Simulation summary

| Formula | Symmetry | Case | Method | avg. surface energy γ$_s$ [J m-2] | Mean direction-averaged surface stress (tensile positive) [N/m] |
|---|---|---|---|---|---|
| Sr2GaSi3 | Pmm2 | (111) surface, ending in 2 Si over 2 Sr and, on the other side, ending in GaSi over 2 Sr | r²SCAN | 0.55 | 1.0 |
| YNi6Si4 | P-6m2 | (20-21) surface, ending in NiSi over Ni and, on the other side, ending in Si over Ni2Si2 | r²SCAN | 1.71 | 2.0 |
| CrRh3 | Pm-3m | (110) surface, ending in CrRh over 2 Rh and, on the other side, ending in 2 Rh over CrRh | r²SCAN | 2.50 | 1.8 |
| RhPt4 | I4/m | (110) surface, ending in Rh over Pt and, on the other side, ending in Pt over Pt, Pt and Pt | r²SCAN | 2.25 | 2.9 |
| G-phase Nb$_6$Ni$_{16}$Si$_7$(100) surface | - | top layer 4 Si, then Nb and, on the other side, top layer Nb, then 4 Ni | r²SCAN | 2.85 | 1.7 |
| ordered Cd$_{0.5}$Zn$_{0.5}$Se(10-10) surface | P3m1 | top layer CdSe, then ZnSe and, on the other side, top layer ZnSe, then CdSe | r²SCAN+rVV10 | 0.41 | 0.3 |
| Ag3Sb | Pmm2 | (001) surface, ending in half a plane of Sb over Ag | r²SCAN | 0.46 | 0.3 |
| colusite Cu$_{13}$Ge$_3$MoS$_{16}$(110) surface | - | top layer Cu$_3$GeS$_4$, then Cu$_3$GeS$_4$ and Cu$_4$MoS$_4$ and, on the other side, top layer Cu$_3$GeS$_4$, then Cu$_4$MoS$_4$ | r²SCAN | 0.58 | 0.0 |
| LaCoC$_2$(110) surface | Cc | top layer a half-occupied layer of La, then Co and, on the other side, top layer a half-occupied layer of La, then La and C | r²SCAN | 1.74 | 1.2 |
| LaMgPd(11-20) surface | P-62m | top layer 2 Mg, then 3 Pd and, on the other side, top layer Mg, then 2 La | r²SCAN | 0.92 | 0.9 |
| AuCu3-type UIn$_3$(110) surface | - | top layer 2 In, then UIn and, on the other side, top layer UIn, then 2 In | r²SCAN | 1.12 | 0.5 |
| Co$_7$Al$_{12}$(010) surface | P-1 | top layer Al, then Al and Co and, on the other side, top layer Al, then CoAl | r²SCAN | 2.01 | 1.9 |
| MnFe$_2$Ge$_2$(101) surface | Pmma | top layer a half-occupied layer of Ge, then MnFe and, on the other side, top layer a half-occupied layer of Ge, then Ge and Fe | r²SCAN | 1.51 | 0.8 |
| DyMgIn(10-10) surface | P-62m | top layer Mg, then In and, on the other side, top layer DyMgIn, then Mg | r²SCAN | 1.25 | 0.6 |
| ordered ZrSb$_{0.25}$As$_{0.25}$P$_{0.5}$(10-11) surface | P-6m2 | top layer Zr, then P and, on the other side, top layer As, then Zr and P | r²SCAN | 1.46 | 0.8 |
| Co$_2$ZnGa(101) surface | I4/mmm | top layer a half-occupied layer of Co, then Ga and, on the other side, top layer a half-occupied layer of Co, then Zn | r²SCAN | 2.00 | 1.9 |